compound	space group	system	method	remark	result
the aqueous cleavage of the Si-Si bond of Si(SiH3)2F-SiH3 (a cluster model of silicon) by OH⁻ with N(CH3)4⁺	-	3 further explicit waters, etchant at 1 mol/L, its parts already together, associative path	ωB97M-V/C-PCM//B3LYP-D4	this method missed its lab check; the change with temperature is unreliable	common logarithm of the transition-state theory (TST) rate per bond per second with 1 molar pre-associated etchant at 80 °C 9.1
breakup of surface-bound TaNBr4 into surface-bound TaBr4 and N fragments on (10-11)-oriented, N-terminated epsilon-phase TaN	-	-	harmonic transition-state theory on RPBE//rev-vdW-DF2	a lower path, on which other bonds change too, may exist	log10 of the rate constant of the forward reaction in s⁻¹ at 200 °C -11.8; log10 of the rate constant of the forward reaction in s⁻¹ at 300 °C -7.5; log10 of the rate constant of the forward reaction in s⁻¹ at 400 °C -4.5; log10 of the reverse rate constant in s⁻¹ at 300 °C, per site at unit coverages -4.7
the aqueous conversion of [Ce(H2PO2)(H2O)7]²⁺ (dodecahedral, doublet, ligand bound by 1 O) to [Ce(H2PO2)(H2O)8]²⁺ (capped square antiprismatic, doublet, ligand bound by 1 O)	-	balanced by liquid water; ligand, in any protonation state: hypophosphite	LC-ωPBE-D3(BJ)/SMD//B3LYP-D4 with no outer waters	not checked against measurements	ΔG°(25 °C) 6.5 kJ mol⁻¹
monoclinic gallium sesquioxide	-	Ir atom occupying a Ga lattice site, charge +2, spin 1, on the Ga site with 6 O at a mean 2.00 Å, about Cs symmetry, nucleus: Ir with 6 O at 1.91 to 2.01 Å, part of the defect and with the most spin	HSE06	transition-metal guests' couplings missed their lab check; much of the isotropic part may be the PAW potential's error; the PAW potential made test molecules' isotropic parts too large; the orbital term is left out, and may be large; the isotropic part lacks core polarization; in a test radical the isotropic part was over 25% off the all-electron value	isotropic ¹⁹³Ir hyperfine coupling a -76.6 MHz
a single Hf adatom at an A step (with a square microfacet) of Pt(111)	-	-	transition-state theory on PBEsol	the same calculation in r2SCAN+rVV10 missed its lab check on barriers; the adatom is metastable, as it's lower once it enters or rearranges the surface	hop frequency per pathway along the bottom of the step at 25 °C 0.054 s⁻¹; hop frequency per pathway along the bottom of the step at 100 °C 32 s⁻¹; hop frequency per pathway along the bottom of the step at 250 °C 45000 s⁻¹; hop frequency per pathway along the bottom of the step at 400 °C 2.5e+06 s⁻¹
SiF3I adsorbed on Co/Si-terminated CoSi2(110)	-	-	detailed balance with unit sticking on rev-vdW-DF2	this method missed its lab check on binding energies	desorption rate constant at 200 °C, log10(k/s⁻¹) 11.4; desorption rate constant at 300 °C, log10(k/s⁻¹) 12.2; desorption rate constant at 400 °C, log10(k/s⁻¹) 12.7
P incorporated on an interfacial Ru lattice site in a commensurate RuAl(110)/Ti(0001) heterostructure	-	area per solute 1.26 nm², surface cell ratio 10:18, relative rotation 5.3°, residual Ti strain -2.2% / -4.2%	RPBE	not checked against measurements; an idealized interface, with no sites tried inside the Ti	ΔE_seg for the lowest-energy segregation site, bulk RuAl substitutional reference (negative = attractive) -0.38 eV
Ni(PF3)4 on Al/Ni-terminated NiAl(110) with 2.4 preadsorbed CH3 per nm²	-	1.64 nm² surface supercell	rev-vdW-DF2	-	length of the longest Ni-P bond within the adsorbed species 2.10 Å; adsorbate F–P bond length 1.58 Å
zircon (ZrSiO4)	-	Al atom occupying a Si lattice site paired with an Y atom occupying a Zr lattice site, charge -1, spin 1/2, about Cs symmetry, nucleus: Si with 4 O at 1.62 to 1.63 Å, 3.51 Å from the atom with the most spin, mean of 2 alike	r2SCAN on HSE06 geometries	-	N↑ − N↓ in the atom's Voronoi cell -0.001 electrons
alpha-cristobalite SiO2 (101) surface carrying 4.9 × 10¹⁴ single silanols/cm²	-	band of the torsion of OH bonded to Si (mixed with the bend of OH bonded to Al; one mode per cell) at the reacting site before the step Al-O-H* + Hf(NMe2)4 → Al-O-Hf(NMe2)3* + HNMe2 (earlier: AlMe3 monomer binds at O-H and loses Me as CH4, then H2O replaces the grafted group's Me with OH, releasing CH4 (twice)), 1.6 nm² supercell	PBEsol	not checked against measurements; rough, from few k-points	total in-plane IR intensity per cell (both components added) 76 km/mol
amorphous In-Ga-Zn oxide (In:Ga:Zn = 2:3:1)	-	In atom (neighbours O at 2.08, 2.08, 2.11, 2.12 and 2.25 Å; nearest metal Ga at 3.17 Å; 4.44 Å from the defect) at an O vacancy with one H 3.4 Å away (charge 0; as H on metal; the missing O was bonded to 2 In and 2 Ga; the metals nearest to the vacant site are In at 2.2 Å, In at 2.3 Å, Zn at 2.4 Å, In at 2.7 Å and Ga at 3.2 Å)	LAK on r2SCAN geometries	not checked against measurements; a learned potential made the glass; the isotropic part lacks core polarization; this form is never the stable one in HSE06	isotropic hyperfine parameter a for In-115 101 MHz; ¹¹⁵In HFCC (smallest-magnitude principal component) 98.0 MHz; second-strongest principal hyperfine coupling to the indium-115 nucleus 98.0 MHz; principal value of A(¹¹⁵In) with the largest magnitude 107 MHz
a-HfO2 surface at a coverage of 6.7 OH/nm²	-	band of the O-H stretch of weakly hydrogen-bonded OH bonded to two Hf (the higher in wavenumber of 2 such; 2 modes per cell) at the reacting site before the step O-H* + O-HfCl3* → (O)2HfCl2* + HCl (earlier: HfCl4 binds at O-H and loses Cl as HCl), 1.2 nm² supercell	rev-vdW-DF2	not checked against measurements; one small patch, and a learned potential made the glass	integrated IR absorption intensity per cell, polarised along the surface normal 49 km/mol
a bilayer of BiTeI (I-Bi-Te from the bottom) on BiTeI (Te-Bi-I from the bottom) in AbC CbA stacking	-	sites lettered from the bottom, anions in capitals	HSE06-D3(BJ) on r2SCAN+rVV10 geometries	not checked against measurements; sensitive to the layer spacing, which this method didn't relax	energy referenced to the AbC AcB stacking order 118.41 meV per unit cell
acid dissociation [Cr(C4H5O6)(H2O)4]²⁺ ⇌ [Cr(C4H4O6)(H2O)4]⁺ + H⁺ in water	-	ligand, in any protonation state: L-tartrate	ωB97M-V/SMD//B3LYP-D4 with 12 explicit outer waters	this method missed its lab check; the method's mean absolute error on like measurements is 1.6 log units	ionisation constant pKa at 25 °C 1.1; Δ_rG° at 25 °C 6.2 kJ mol⁻¹
the reaction MoH2(EtCp)2* + O* → MoH2(cyclo[C(CHCH3)CHCHCHCH])(EtCp)* + OH* on Mo(110) precovered with 9.1 O per nm²	-	1.75 nm² cell	r2SCAN+rVV10//rev-vdW-DF2	the same calculation in rev-vdW-DF2 missed its lab check on clean surfaces' barriers; an adsorbate's ring lies on the surface, and has nearly left its metal; a lower minimum lies just before the saddle	activation barrier with respect to the separately adsorbed reactants 1.28 eV
gas-phase reaction CH2CCHCHCHCCH → CHCCHCCHCCH + H2	-	-	PBE0-D3(BJ)	the same calculation in ωB97M-V missed its lab check on main-group barriers	activation enthalpy of an individual reaction step at 298 K 359.3 kJ mol⁻¹; one-step entropy of activation (298 K, 1 bar) 0 J/(mol K)
surface reaction SiH3N(CH3)2* → SiH2N(CH3)2* + H* on the silicon-terminated (111) face of C54-phase TiSi2 at an initial C6H6 coverage of 1.7 per nm²	-	1.82 nm² surface supercell	harmonic transition-state theory on rev-vdW-DF2	this method missed its lab check on clean surfaces' barriers; any barrier to entering the layer is left out; may be too fast, as any rise to the separated fragments isn't counted	log10 of the reactive sticking probability at 300 °C, assuming no blocking by the layer 0.0
the reaction CH3C(O)CHC(CH2)O* → CH3C(O)CHCCH2* + O* on Si-terminated PtSi(011) (axes b < a < c) precovered with 15.8 Si per nm²	-	1.58 nm² cell	rev-vdW-DF2	the surface itself rearranges; the layer rearranges into a higher form than its reference, and a lower one may exist; the search may have missed a lower arrangement of the layer; the barrier may be too low, as DFT didn't follow the whole path	d(C–O) at the transition state for the bond being cleaved 2.33 Å; abs(ν_imag) at the TS, rigid slab 133 cm⁻¹; transition-state net Bader charge of the adsorbate -3.00 e; ΔZPE‡ (forward) -0.06 eV
Pca2₁ ZrO2 with 6.25% Sn on the cation sites	-	ε = -2% (biaxial), (001) film, Zr30Sn2O64 SQS supercell, uniform P reversal, spacer and polar layers trading places	r²SCAN	not checked against measurements	switching barrier E_b 44.8 meV per formula unit; energy offset of the reversed-polarization state from the starting state, without dopant migration 0.0 meV per formula unit; ferroelectric polarization P_s along c, half of the total reversal 2P_s 57.4 μC cm⁻²
VN (vanadium(III) nitride)	Fm-3m	stretched along [110], otherwise unconstrained	r²SCAN	in r2SCAN the structure is unstable, or nearly so, even before it's strained	dilatation at 30% applied strain in tension 13.2 %; dilatation at 32.5% applied strain in tension 15.0 %; dilatation at 35% applied strain in tension 17.0 %; dilatation at 37.5% applied strain in tension 18.9 %; dilatation at 40% applied strain in tension 20.9 %; dilatation at 42.5% applied strain in tension 22.9 %
Al3Ti (titanium trialuminide)	I4/mmm	randomly located nitrogen interstitial defects (N_i), tetragonal D022, 6.2 defects for every 100 host lattice sites	PBEsol	-	smallest nearest-neighbour separation between nitrogen atoms 2.72 Å; shortest N–Ti distance 1.98 Å; shortest N–Al distance 1.95 Å; smallest nearest-neighbour separation between titanium atoms 3.62 Å; shortest Ti–Al distance 2.63 Å; smallest nearest-neighbour separation between aluminum atoms 2.66 Å
Si(110):F (1 F per top Si)	-	etch step (*Si)(*SiF)SiF2 + F2(g) → (*Si)SiF3 + *SiF2 (F2 breaking the Si-Si chain bond; once the site has reacted with 1 F2), 1.25 nm² supercell	r2SCAN+rVV10	a ligand bridges two atoms, which the equation doesn't show; the molecule's second half may instead land elsewhere or escape	change in surface-normal dipole per cell with products adsorbed vs. the pre-reaction surface (outward positive) -0.08 e Å
parallel bilayer of H-WTe2 on GaS in AbbA BcB stacking	-	bottom-up stacking notation, uppercase anions, strained into a commensurate 1×1 cell	LDA	not checked against measurements	VBM energy with the top-side vacuum level set to zero -5.000 eV; E_CBM − E_vac (top side) -3.977 eV
otherwise adsorbate-free Si(111)-2×2 with adatoms	-	reaction I* + H* → HI(g) (recombinative desorption) at an adatom and the nearest rest atom (Si-I and Ge-H), surface cell area 1.54 nm²	HSE06-D3(BJ)//r2SCAN+rVV10	not checked against measurements	energy of reaction to the separated products 2.43 eV
MoCl5 adsorption on Ge(100)-2×1 with a single Cl on each atom of every dimer	-	non-dissociative adsorption, θ = 0.78 nm⁻²	rev-vdW-DF2//r2SCAN+rVV10	not checked against measurements	E_ads (negative for stable adsorption) -0.34 eV
4H-carborundum	-	Au atom occupying a Si lattice site, 4H polytype, charge 0, spin 3/2, on the hexagonal site of Si, about C3v symmetry, nucleus: C with 3 Si at 1.85 to 1.86 Å and 1 Au at 2.12 Å, 2.12 Å from the atom with the most spin, mean of 3 alike	r2SCAN on HSE06 geometries	-	N↑ − N↓ in the atom's Voronoi cell 0.391 electrons
bare monoclinic WO3(001) substrate	-	ordered monolayer of the phosphonic acid C6H6F9O3P (R-PO(OH)2 → RPO3H* + H*, R = 1H,1H,2H,2H-perfluorohexyl, H* on a surface anion)	BEEF-vdW on rev-vdW-DF2 geometries	not checked against measurements; a small difference, which magnifies errors; at one density or more, protons moved, so the layer isn't quite the equation's product	differential reaction energy per molecule from 1.84 to 3.69 molecules/nm² (negative = favorable) -1.9 eV
Nb_4 on clean GaAs(110)	-	lowest total energy among the structures sampled, no cluster-surface reaction	PBEsol	the same calculation in r2SCAN+rVV10 missed its lab check; a much lower form counts as reacted only by a slightly stretched bond; a larger cell may hold a lower, longer shape; rests on an intact structure that is metastable against reacting with the surface; the program warned about an electronic state; the flat form isn't level	binding energy per atom relative to free atoms (positive = bound) 6.22 eV
vacant O site near the interface of SiO2 on both polar faces of Al0.25Ga0.75N	-	5.8 Å deep in a-SiO2 on N-face Al0.25Ga0.75N (000-1), interface 2, 2 Si neighbours	TASK	one site in one model; a nearby site is lower; a lower state of another sort isn't counted; not converged with the cell's size; the same calculation in HSE06 missed its lab check	ε(+2/0) − E_VBM, Al0.25Ga0.75N 0.67 eV
interstitial H in amorphous In-Ga-Sn-Zn oxide (In:Ga:Sn:Zn = 2:1:1:2)	-	145-atom sample no. 4	HSE06 + transition-state theory with r2SCAN prefactors	a learned potential made the glass; the activation energy is too high, to judge by measurements on In-Ga-Zn oxides	base-10 logarithm of the defect diffusivity in cm²/s at 100 °C in the +1 charge state -18.4; base-10 logarithm of the defect diffusivity in cm²/s at 200 °C in the +1 charge state -14.8; base-10 logarithm of the defect diffusivity in cm²/s at 300 °C in the +1 charge state -12.5; base-10 logarithm of the defect diffusivity in cm²/s at 400 °C in the +1 charge state -10.8
single Mg adatom on β-Si3N4(10-10) with 4.5 NH2 and 4.5 NH per nm²	-	before reaction with the surface	rev-vdW-DF2	the same calculation in r2SCAN+rVV10 missed its lab check	−E_ads, relative to the free atom (positive for stable adsorption) 0.27 eV
the product complex of the gas-phase protolysis Mo(N(CH3)2)4 + (CH3)2NNH2 → Mo(CH3N(CH3)NH)(N(CH3)2)3 + HN(CH3)2	-	singlet	ωB97X-D3(BJ)	-	d(H–N) for the bond formed by the reaction 1.02 Å; Mayer bond order for the hydrogen–nitrogen bond established in the course of the reaction 0.91